Computed values

| compound | case | theory | d_min(C–Ir), adsorbate C to surface Ir [Å] | d_C–H of the adsorbed species [Å] | d_C–O of the adsorbed species [Å] | d_O–H of the adsorbed species [Å] |
|---|---|---|---|---|---|---|
| CHOH on CH₂CHCH₂-precovered Ir(211) (1.8 CH₂CHCH₂/nm²) | surface cell area 1.09 nm² | rev-vdW-DF2 | 2.08 | 1.10 | 1.37 | 0.99 |